compound	space group	case	method	remark	result
laurionite-type Pb(OH)I	-	nitrogen on the oxygen site	r2SCAN with HSE06 band edges	-	emission width at 300 K (electron capture at charge 0) 0.45 eV
Bi3InMo2O12	C2/c	tin on the bismuth site, site multiplicity 4, Wyckoff letter e, coordinates 0 0.16 0.25	r2SCAN with HSE06 band edges	-	emission width at 300 K (electron capture at charge 0) 0.56 eV
Ca5Ga6O14	Cmc21	nitrogen on the oxygen site, 8b position, fractional coordinates 0.13, 0.12, 0.38	r2SCAN with HSE06 band edges	further charges may be stable	emission width at 300 K (hole capture at charge -1) 0.64 eV
Al2Se3	Cc	beryllium on the aluminum site, 4a site at (0, 0.08, 0)	r2SCAN+rVV10 with HSE06 band edges	further charges may be stable	emission width at 300 K (electron capture at charge 0) 0.35 eV
ZnGa2O4	Imma	zinc vacancy	r2SCAN with HSE06 band edges	further charges may be stable	emission width at 300 K (electron capture at charge -1) 0.60 eV
magnesite (MgCO3)	R-3c	interstitial O	r2SCAN with HSE06 band edges	further charges may be stable	emission width at 300 K (hole capture at charge -2) 0.76 eV
rock-salt MgS	-	dysprosium on the magnesium site	r2SCAN with HSE06 band edges	further charges may be stable	emission width at 300 K (hole capture at charge 0) 0.38 eV
NaLi3SiO4	I41/a	O vacancy, site 16f at 0.1 0.41 0.45	r2SCAN with HSE06 band edges	further charges may be stable	emission width at 300 K (electron capture at charge +1) 0.82 eV
CaInF5	C2/c	lanthanum on the calcium site	r2SCAN with HSE06 band edges	-	emission width at 300 K (hole capture at charge 0) 0.92 eV
Li2TaNbO6	R3	niobium on the tantalum site	r2SCAN with HSE06 band edges	further charges may be stable	emission width at 300 K (electron capture at charge +3) 0.81 eV
Hg2P2Se6	C2/c	iodine on the selenium site, 8f site at (0.21, 0.11, 0.16)	r2SCAN+rVV10 with HSE06 band edges	further charges may be stable	emission width at 300 K (hole capture at charge -1) 0.41 eV
ordered MgSe0.5S0.5	P3m1	manganese on the magnesium site, 1b site (1/3, 2/3, 0.48)	r2SCAN with HSE06 band edges	-	emission width at 300 K (electron capture at charge +1) 0.37 eV
corundum-type Mg4Ta2O9	-	fluorine on the oxygen site, 6f site at (0.29, 0, 0.25)	HSE06	-	emission width at 300 K (hole capture at charge 0) 0.79 eV
Ba2YAlSe5	P-1	Cr on Y's site	r2SCAN+rVV10 with HSE06 band edges	further charges may be stable	emission width at 300 K (hole capture at charge -1) 0.43 eV
LaSeF	P63/mmc	Zr on La's site	r2SCAN with HSE06 band edges	further charges may be stable	emission width at 300 K (hole capture at charge 0) 0.43 eV
Ca3Ga2P4	C2/c	gallium on the phosphorus site, 8f site at (0.11, 0.33, 0.48)	r2SCAN with HSE06 band edges	-	emission width at 300 K (hole capture at charge -2) 0.29 eV
triclinic Mg2V2O7	-	silicon on the vanadium site, Wyckoff position 2i (0.36, 0.29, 0.86)	HSE06	-	emission width at 300 K (electron capture at charge 0) 0.76 eV
Sr6SeS5	C2/m	Li on Sr's site, site 8j at 0.25 0.33 0.75	r2SCAN+rVV10 with HSE06 band edges	-	emission width at 300 K (electron capture at charge 0) 0.40 eV
rutile TiO2	P42/mnm	interstitial aluminum atom	DD-RSH-CAM	-	emission width at 300 K (hole capture at charge +2) 0.71 eV
AgGaGeS4	I-4	Ge on Ga's site	r2SCAN with HSE06 band edges	-	emission width at 300 K (hole capture at charge 0) 0.46 eV
ordered BaSe0.5S0.5	R-3m	barium vacancy	r2SCAN+rVV10 with HSE06 band edges	further charges may be stable	emission width at 300 K (electron capture at charge -1) 0.36 eV
macedonite (PbTiO3)	-	bismuth on the lead site	HSE06	further charges may be stable	emission width at 300 K (hole capture at charge 0) 0.59 eV
M-type HoTaO4	-	titanium on the tantalum site	r2SCAN with HSE06 band edges	-	emission width at 300 K (electron capture at charge 0) 0.69 eV
ZrO2	P42/nmc	interstitial Ru	r2SCAN with HSE06 band edges	further charges may be stable	emission width at 300 K (electron capture at charge +3) 0.63 eV